Computed values

| crystal | space group | theory | electric field gradient V_zz at Na [×10²¹ V/m²] | Na-site field-gradient asymmetry parameter | modulus of the sodium nuclear quadrupole coupling e²Qq/h [MHz] | Na NQR frequency ν_NQR (highest line) [MHz] | electric field gradient V_zz at Sn [×10²¹ V/m²] | Sn-site field-gradient asymmetry parameter |
|---|---|---|---|---|---|---|---|---|
| NaPuSn2Cl8 | P-1 | r2SCAN+U | 0.30 | 0.95 | 0.750 | 0.428 | -10.8 | 0.14 |